DFT results

Crystal & Case & Theory & Remark & Result \\
\hline
amorphous SiO$_2$ with 4.1×10¹⁴ OH/cm² & reaction Mo(CO)6 → Mo(CO)5* + CO at a full inhibitor layer of pivalic acid (bound by tBuCOOH + OH* → C5H9O2* + H2O; 2.8 per nm²), 1.45 nm² cell & optB88-vdW//r2SCAN+rVV10 & not checked against measurements; one patch of a glass that a learned potential made; the slab has a lower form & TS energy relative to separated reactants 1.23 eV; activation barrier from the adsorbed state 1.97 eV; ΔE$_{TS}$, inhibited minus uninhibited surface, each at its best site 1.09 eV; reaction energy from the separated reactants to the adsorbed products 0.90 eV; energy of the separated products relative to the separated reactants 1.20 eV \\
amorphous HfO$_2$ with 6.7×10¹⁴ OH/cm² & reaction [C6H6N]* + MoO2Cl2 → Cl* + [C6H6N]MoO2Cl at a full inhibitor layer of aniline (bound by aniline + OH* → C6H6N* + H2O; 4.2 per nm²), less one molecule per cell,, 1.19 nm² cell & rev-vdW-DF2//r2SCAN+rVV10 & not checked against measurements; from a constrained structure, not a true saddle; one patch of a glass that a learned potential made; the constraint may raise the top & TS energy relative to separated reactants 0.11 eV; activation barrier from the adsorbed state 0.97 eV \\
a-Si$_3$N$_4$ with 4.3 NH$_2$/nm² and 4.3 NH/nm² & reaction [CHO2]* + Mo(CO)6 → [CHO2]Mo(CO)5* + CO at a full inhibitor layer of HCOOH (bound by HCOOH + NH2* → CHO2* + NH3; 4.3 per nm²), less one molecule per cell,, 1.16 nm² cell & ωB97M-V//r2SCAN+rVV10 & not checked against measurements; its edge-sharing tetrahedra may be unusually reactive; one patch of a glass that a learned potential made; the slab has a lower form & TS energy relative to separated reactants 0.56 eV; activation barrier from the adsorbed state 1.28 eV; reaction energy from the separated reactants to the adsorbed products -0.12 eV; energy of the separated products relative to the separated reactants 0.13 eV \\
a-Si:H with 10 at.% H (H$_{12}$Si$_{108}$ model) & reaction Si-H + HF → Si-F + H2 of one molecule with one Si-H bond, lowest found in a search over such bonds & r2SCAN+rVV10 & barely checked against measurements; a learned potential made the glass; some cells of the glass have a lower form; probably about 0.2 eV too low, to judge by coupled cluster on molecules & transition-state energy relative to the gas-phase molecule and pristine glass 0.91 eV \\
Ru(0001) (clean surface) & reaction Ru(cymene)(chd) → Ru(cymene)* + chd* (Ru(cymene)(chd) = (1,3-cyclohexadiene)(p-cymene)ruthenium) at a full inhibitor layer of acetylacetone (enol) (bound by Hacac → C5H7O2* + ½ H2; 2.5 per nm²), 1.57 nm² cell & r2SCAN+rVV10 & not checked against measurements; from a constrained structure, not a true saddle; its electronic state is in doubt; the inhibitors move aside, over an unknown barrier & TS energy relative to separated reactants 2.79 eV; activation barrier from the adsorbed state 3.84 eV; ΔE$_{TS}$, inhibited minus uninhibited surface, each at its best site 5.59 eV \\
Mo(110) (clean surface) & reaction [C5H4N]* + Hf(NMe2)4 → NMe2* + [C5H4N]Hf(NMe2)3* (Hf(NMe2)4 = tetrakis(dimethylamido)hafnium) at a full inhibitor layer of pyridine (bound by pyridine → C5H4N* + ½ H2; 4.6 per nm²), 1.54 nm² cell & optB88-vdW//r2SCAN+rVV10 & not checked against measurements; a structure isn't fully relaxed; from a constrained structure, not a true saddle & TS energy relative to separated reactants 3.19 eV; activation barrier from the adsorbed state 4.07 eV \\
SiO$_2$ glass with six Si atoms per OH group (represented by Si$_{36}$O$_{75}$H$_6$) & reaction Si-OH + HF → Si-F + H2O of one molecule with one Si-OH bond, at one 1.61 Å bond picked as typical, with the attacked Si bonded to 4 O, and the leaving O to 1 H and 1 Si at an angle of 119° to the bond & rev-vdW-DF2 on r2SCAN+rVV10 geometries & barely checked against measurements; the glass is a bond-switching model; probably about 0.2 eV too low, to judge by coupled cluster on molecules; a higher saddle may lie on the way & transition-state energy relative to the gas-phase molecule and pristine glass 0.65 eV; E$_{TS}$ − E(lowest state of the molecule beside the bond) 0.99 eV \\
W(110) (clean surface) & reaction MoOCl4 → MoOCl3* + Cl* at a full inhibitor layer of butylphosphonic acid (bound by BuPO3H2 → PC4H10O3* + ½ H2; 5.4 per nm²), 1.48 nm² cell & rev-vdW-DF2//r2SCAN+rVV10 & not checked against measurements; the inhibitors move aside, over an unknown barrier; the top may be a constrained point on the way into the layer & TS energy relative to separated reactants -0.44 eV \\
amorphous Al$_2$O$_3$ with 7.2×10¹⁴ OH/cm² & reaction O-[C3H9Si]* + MoCl5 → O-MoCl4* + [C3H9Si]Cl at a full inhibitor layer of (dimethylamino)trimethylsilane (bound by SiMe3(NMe2) + H* → SiC3H9* + C2H7N; 2.7 per nm²), less one molecule per cell,, 1.11 nm² cell & r2SCAN+rVV10 & not checked against measurements; one patch of a glass that a learned potential made; the slab has a lower form & TS energy relative to separated reactants 0.18 eV; activation barrier from the adsorbed state 1.62 eV; reaction energy from the separated reactants to the adsorbed products -1.76 eV; energy of the separated products relative to the separated reactants -1.30 eV \\
TiN(100) (clean surface) & reaction RuO4 → RuO3* + O* at a full inhibitor layer of butanethiol (bound by BuSH → C4H9S* + ½ H2; 5.6 per nm²), less one molecule per cell,, 1.78 nm² cell & rev-vdW-DF2//r2SCAN+rVV10 & not checked against measurements; its electronic state is in doubt; the inhibitors move aside, over an unknown barrier; the reference layer relaxed to a lower form; the top may be a constrained point on the way into the layer & TS energy relative to separated reactants -0.14 eV; ΔE$_{TS}$, inhibited minus uninhibited surface, each at its best site 5.47 eV \\
Cu2O(100) with 5.6 bridging OH per nm² (a model of copper's native oxide) & reaction [C4H10O3P]* + Ru(tmm)(CO)3 → [C4H10O3P]Ru(tmm)(CO)2* + CO (Ru(tmm)(CO)3 = tricarbonyl(trimethylenemethane)ruthenium) at a full inhibitor layer of butylphosphonic acid (bound by BuPO3H2 + OH* → PC4H10O3* + H2O; 5.6 per nm²), 1.43 nm² cell & r2SCAN+rVV10 & not checked against measurements; from a constrained structure, not a true saddle & TS energy relative to separated reactants 6.71 eV; activation barrier from the adsorbed state 7.08 eV \\
amorphous TiO2 with 4.1 OH per nm² & reaction O-H* + TiCl4 → O-TiCl3* + HCl at a full inhibitor layer of bis(dimethylamino)dimethylsilane (bound by SiMe2(NMe2)2 + H* → SiC4H12N* + C2H7N; 2.0 per nm²), less one molecule per cell,, 1.46 nm² cell & r2SCAN+rVV10 & not checked against measurements; one patch of a glass that a learned potential made & TS energy relative to separated reactants -0.47 eV; activation barrier from the adsorbed state 0.59 eV; ΔE$_{TS}$, inhibited minus uninhibited surface, each at its best site 0.61 eV; reaction energy from the separated reactants to the adsorbed products -1.00 eV; energy of the separated products relative to the separated reactants -0.49 eV \\